First-principles data

At the SevenNet-0 (machine-learned potential) level, a neutral Cu vacancy in CuRh2Se4 in I41/amd (28-atom cell, from the pure elements) shows a formation energy of 0.3 eV.

At the DFT (PBEsol) level, a neutral As-on-Sb antisite in GaAlAsSb in P3m1 (under -2% of biaxial strain in the (0001) plane (on the ordered crystal's own axes), 36-atom cell, from the pure elements) (remark: doubtful: it includes the strain energy of another functional's geometry) shows a formation energy of -0.9 eV.

According to PBE+D3(BJ), a neutral H interstitial in NbS2 in P63/mmc (24-atom cell, Nb-rich) has a formation energy of -0.5 eV.

According to DFT (PBE), a neutral silicon-on-zirconium antisite defect (site 3 of 3) in trigonal ZrSiC<sub>2</sub> in P3m1 (36-atom cell, from the pure elements) (remark: doubtful: it includes the strain energy of another functional's geometry) has a formation energy of -0.1 eV.

According to LAK, neutral interstitial oxygen in rhombohedral KCsBr<sub>2</sub> in R-3m (28-atom cell, from the pure elements) (remark: doubtful: it includes the strain energy of another functional's geometry) has a formation energy of 0.9 eV.

According to PET-OMat-S+D3(BJ) (machine-learned potential), a neutral vacancy on the tungsten sublattice in hexagonal WMoS<sub>4</sub> in P-6m2 (24-atom cell, from the pure elements) has a formation energy of 6.4 eV.

According to DFT (PBEsol), a neutral palladium-on-copper antisite defect in tetragonal CuPd<sub>3</sub> in I4/mmm (32-atom cell, Pd-rich) has a formation energy of 0.1 eV.

At the PET-OMAD-S (machine-learned potential) level, a neutral vacancy on the carbon sublattice (next to 6 Ta) in tetragonal NbTa<sub>3</sub>C<sub>4</sub> in P4/mmm (32-atom cell, from the pure elements) shows a formation energy of 0.5 eV.

At the DFT (PBEsol) level, a neutral silicon-on-nickel antisite defect in orthorhombic NiPtSi<sub>2</sub> in Pmc2<sub>1</sub> (32-atom cell, from the pure elements) shows a formation energy of 3.0 eV.

At the PET-MAD-S 1.6 (machine-learned potential) level, a neutral selenium-on-tellurium antisite defect in a sheet of WSeTe (36-atom cell, from the pure elements) shows a formation energy of -0.8 eV.

According to DFT (PBE), a neutral vacancy on the nitrogen sublattice (site 1 of 2) in phenacite-type Ge<sub>3</sub>N<sub>4</sub> (28-atom cell, Ge-rich) (remark: doubtful: it includes the strain energy of another functional's geometry) has a formation energy of 2.5 eV.

According to DFT (PBE), a neutral vacancy on the carbon sublattice (5-fold site) in rhombohedral Al<sub>4</sub>C<sub>3</sub> in R-3m (28-atom cell, C-rich) has a formation energy of 2.8 eV.